First-principles data

L21 VFe2Ga was studied in PET-OMAD-S (machine-learned potential), where its volume equals 11.2 Å³/atom.
Within hybrid DFT (HSE06), Ba2MgAgAu4Zn4 [C2/m, monoclinic] is found to have an energy of formation of -0.45 eV/atom.
AuSbF6 [R-3, rhombohedral] was studied in rVV10 (remark: doubtful: it includes the strain energy of another functional's geometry), where its energy of formation equals -1.84 eV/atom.
Within hybrid DFT (HSE06), CuIr2Sn2 [C2/m] is found to have a calculated band gap of 0.00 eV.
strontium copper sulfide (Sr2CuS3) [Immm, orthorhombic] (same cell size and shape as Ba2CuS3) was studied in DFT-PBEsol (remark: without LO-TO splitting), where its top optical phonon equals 279 cm-1.
Within DFT (r2SCAN), ordered Zn0.25Cd0.75Se0.25Te0.75 [Pmm2, orthorhombic] is found to have a calculated band gap of 1.08 eV.
the Ir-Pt-Rh compound IrPt3Rh4 [R-3m, rhombohedral] was studied in DFT-PBEsol, where its volume equals 14.1 Å³/atom.
the Ta-Pt-Al compound Ta2PtAl3 [R-3m, rhombohedral] was studied in PET-MAD-S 1.6 (machine-learned potential), where its lowest optical phonon at the zone centre (negative if imaginary) equals 80.17 cm⁻¹.
the Ti-Nb-Co-Al compound TiNbCo4Al2 [Pmm2, orthorhombic] was studied in DFT-PBEsol, where its shear modulus (Hill average) equals 77.05 GPa, its Young's modulus (Hill average) equals 203.3 GPa, its Poisson's ratio (Hill average) equals 0.320, its longitudinal speed of sound in a polycrystal equals 6.388 km/s, its transverse speed of sound in a polycrystal equals 3.290 km/s and its elastic Debye temperature equals 472.0 K.
Within hybrid DFT (HSE06), cubic BAs [F-43m, cubic] (+2% biaxial (110) strain at constant perpendicular cell length) is found to have a lowest optical phonon at the zone centre (negative if imaginary) of 683.1 cm⁻¹.
the Ti-Nb-Al compound TiNbAl2 [P4/mmm, tetragonal] was studied in DFT-PBEsol, where its volume equals 16.0 Å³/atom.
In2Ga4P3As3 [P3m1, trigonal] was studied in DFT-PBEsol (remark: without LO-TO splitting), where its top optical phonon equals 364 cm-1.
BaAg2SiS3Se [Cm, monoclinic] was studied in DFT (r2SCAN), where its mean electronic relative permittivity equals 5.874 and its long-wavelength refractive index (mean over directions) equals 2.424.
Ga2SiSe [I-42d, tetragonal] (biaxial ε∥ = -1%, (100) plane) was studied in DFT-PBEsol (remark: doubtful), where its static permittivity equals 16.2.
rubidium actinium yttrium telluride (Rb2AcYTe4) [P2/m, monoclinic] was studied in DFT (r2SCAN), where its hole mass (harmonic mean over directions) equals 0.446 m_e.
the Ti-Ag compound TiAg [P-3m1, trigonal] ((2,2) superlattice) was studied in DFT (r2SCAN), where its resistivity times mean free path, ρλ (along c) equals 16.48 10⁻¹⁶ Ω m².
NbPd2Sn [Fm-3m] was studied in DFT-PBEsol, where its density of states within about 0.2 eV of the Fermi level equals 0.691 states/eV per atom and its mean Fermi velocity equals 3.908 10⁵ m/s.
Sr2CN2ClBr [Cm, monoclinic] was studied in DFT (r2SCAN), where its lowest optical phonon at the zone centre (negative if imaginary) equals 81.03 cm⁻¹.
LuZrTi2P2 [I4mm] was studied in PET-OMat-S (machine-learned potential), where its energy of formation equals -1.13 eV/atom.
tantalum vanadium oxide (TaVO5) [P-1, triclinic] was studied in PBE0, where its highest zone-centre vibration of the computed cell equals 1006 cm⁻¹ and its energy of mixing from Ta2O5 and V2O5 in the C2/c structure equals 23.07 meV/atom.
CrCo2In [Fm-3m] (on the lattice of TiCo2In) was studied in DFT (r2SCAN), where its density of states within about 0.2 eV of the Fermi level equals 1.317 states/eV per atom, its mean Fermi velocity equals 1.761 10⁵ m/s, its spin polarisation near the Fermi level equals -11.43 % and its largest spin moment on one atom equals 2.510 μB.
ordered TaSe0.75S1.25 [P3m1, trigonal] (same cell size and shape as Pd4Se3S5) was studied in mBEEF, where its density of states within about 0.4 eV of the Fermi level equals 0.616 states/eV per atom.
magnesium sulfide (MgS2) [Pnnm, orthorhombic] was studied in DFT (LDA), where its volume equals 18.5 Å³/atom.
the Ag-Pb-Bi compound AgPbBi [C2/m, monoclinic] was studied in r2SCAN+SOC, where its volume equals 29.0 Å³/atom.